Simulation summary

| Crystal | System | Theory | Remark | Result |
|---|---|---|---|---|
| clean (111) surface of copper | reaction [C8H17S]* + HfCl4 → Cl* + [C8H17S]HfCl3 at a full inhibitor layer of 1-octanethiol (bound by OctSH → C8H17S* + ½ H2; 6.1 per nm²), A = 1.48 nm², P = 10 Pa | transition-state theory on optB88-vdW//r2SCAN+rVV10 | not checked against measurements; from a constrained structure, not a true saddle; with estimated vibrations | log k (base 10, k in s⁻¹) for the surface reaction from the adsorbed state at 250 °C -25.4 |
| amorphous SiO2 with 4.1 OH per nm² | reaction O-H* + Ge2H6 → O-GeH3* + GeH4, 1.45 nm² cell, gas at 10 Pa | transition-state theory on optB88-vdW//r2SCAN+rVV10 | r2SCAN+rVV10 missed its lab check on sticking probabilities; one patch of a glass that a learned potential made; the slab has a lower form; with estimated vibrations | log k (base 10, k in s⁻¹) for the surface reaction from the adsorbed state at 250 °C -7.7 |
| a-Si3N4 with 4.3 NH2/nm² and 4.3 NH/nm² | reaction N-H* + Ge2H6 → N-GeH2(GeH3)* + H2, A = 1.16 nm², P = 10 Pa | transition-state theory on ωB97M-V//r2SCAN+rVV10 | r2SCAN+rVV10 missed its lab check on sticking probabilities; its edge-sharing tetrahedra may be unusually reactive; one patch of a glass that a learned potential made; the slab has a lower form; with estimated vibrations | log k (base 10, k in s⁻¹) for the surface reaction from the adsorbed state at 250 °C -6.2 |
| clean (110) surface of tungsten | reaction [S]* + Mo(C6H6)2 → [S]Mo(C6H6)* + C6H6 at a full inhibitor layer of butanethiol (bound by BuSH → C4H9* + S* + ½ H2; 2.7 per nm²), A = 1.48 nm², P = 10 Pa | transition-state theory on optB88-vdW//r2SCAN+rVV10 | not checked against measurements; an unconfirmed saddle; with estimated vibrations | log k (base 10, k in s⁻¹) for the surface reaction from the adsorbed state at 250 °C -7.9 |
| clean TiN(100) surface | reaction [C5H7O2]* + MoOF4 → F* + [C5H7O2]MoOF3* at a full inhibitor layer of acetylacetone (enol) (bound by Hacac → C5H7O2* + ½ H2; 3.4 per nm²), A = 1.78 nm², P = 10 Pa | transition-state theory on optB88-vdW//r2SCAN+rVV10 | not checked against measurements; each molecule is taken to wait as the bound ion; its electronic state is in doubt; the adsorbed precursor is ionized, so this holds only at about one per cell; with estimated vibrations | log k (base 10, k in s⁻¹) for the surface reaction from the adsorbed state at 400 °C -1.5 |
| Cu2O(100) with 5.6 bridging OH per nm² (a model of copper's native oxide) | reaction O-H* + Hf(MeCp)2Me(OMe) → O-Hf(MeCp)2(OMe)* + CH4 (Hf(MeCp)2Me(OMe) = methoxo(methyl)bis(methylcyclopentadienyl)hafnium), 1.43 nm² cell, gas at 10 Pa | transition-state theory on HSE06-D3(BJ)//r2SCAN+rVV10 | r2SCAN+rVV10 missed its lab check on sticking probabilities; with estimated vibrations | log k (base 10, k in s⁻¹) for the surface reaction from the adsorbed state at 250 °C 3.8 |
| amorphous Al2O3 with 7.2×10¹⁴ OH/cm² | reaction O-H* + Mo(MeCp)(CO)2(NO) → O-Mo(CO)2(NO)* + MeCpH (Mo(MeCp)(CO)2(NO) = dicarbonyl(methylcyclopentadienyl)(nitrosyl)molybdenum) at a full inhibitor layer of aniline (bound by aniline + OH* → C6H6N* + H2O; 4.5 per nm²), A = 1.11 nm², P = 10 Pa | transition-state theory on ωB97M-V//r2SCAN+rVV10 | not checked against measurements; from a constrained structure, not a true saddle; one patch of a glass that a learned potential made; the slab has a lower form; with estimated vibrations | log k (base 10, k in s⁻¹) for the surface reaction from the adsorbed state at 250 °C -59.4 |
| clean (0001) surface of ruthenium | reaction [C8H10N]* + Ru(EtCp)2 → EtCp* + [C8H10N]Ru(EtCp)* (Ru(EtCp)2 = bis(ethylcyclopentadienyl)ruthenium) at a full inhibitor layer of N,N-dimethylaniline (bound by PhNMe2 → C8H10N* + ½ H2; 1.9 per nm²), A = 1.57 nm², P = 10 Pa | transition-state theory on optB88-vdW//r2SCAN+rVV10 | not checked against measurements; a structure isn't fully relaxed; from a constrained structure, not a true saddle; with estimated vibrations | log k (base 10, k in s⁻¹) for the surface reaction from the adsorbed state at 250 °C -48.7 |